Computed values

When an S atom (in a molecule with no bond to the surface; bonded to H and C; accepting an H bond from O) of intact adsorbed PhSH on α-cristobalite SiO2(101) surface with 4.9 single silanol groups per nm² (coverage 0.61 per nm²) is calculated with r2SCAN+rVV10, the d_S-H is 1.35 angstrom, the d_S-C is 1.76 angstrom, the H···A distance as acceptor A in O–H···A is 2.53 angstrom and the height z (z = 0 at the top heavy atom of the adsorbate-free surface) is 2.2 angstrom.
When an S atom (bonded to H and C, and to Ge of the surface) of intact adsorbed EtSH on bare Ge(100) p(2×2) surface with tilted dimers (coverage 0.78 per nm²) is calculated with r2SCAN+rVV10, the d_S-H is 1.36 angstrom, the d_S-C is 1.82 angstrom, the adsorbate–surface S–Ge bond length is 2.45 angstrom and the height z (z = 0 at the top heavy atom of the adsorbate-free surface) is 1.7 angstrom.